1. Rb2Ni5Se5 (I4/m), u: 8.0, double counting: fixed, kelvin: 600: PBEsol+DMFT at 600 K with U = 8 eV and a fixed double counting, paramagnetic paramagnetic DMFT band gap 0.0 eV, DMFT mass enhancement 1.6, γ per formula unit (DMFT) 46.4 mJ/(mol K²), max. long-lived local moment m_z (DMFT, PM phase) 0.2 μB, largest equal-time local moment along one axis in DMFT 1.07 μB
2. KIn3Br4 (Pm-3m): r²SCAN+rVV10 V/N 35.0 Å^3/atom
3. NaFeS2 (P41212): r2SCAN formation enthalpy -0.90 eV atom⁻¹
4. Sr5Ac2O8 (I4/mmm): the learned potential PET-MAD, at its own relaxed structure and not DFT's MLIP-relaxed volume 18.46 Å^3/atom, MLIP formation energy (MLIP-relaxed structures) -3.011 eV atom⁻¹, energy relative to competing phases from a machine-learning potential at its own optimized geometries 171 meV atom⁻¹